DFT results

N dangling bond (backed by two Ga and one Al) with S in place of the N near the interface of Al2O3 on Al0.25Ga0.75N(0001), d = 1.3 Å into Al0.25Ga0.75N, interface 2: N-polar Al0.25Ga0.75N(000-1)/Al2O3
functional: HISS
remark: one site in one model; shallow levels aren't counted
equilibrium defect charge state across the full band gap of Al0.25Ga0.75N: 0.00 e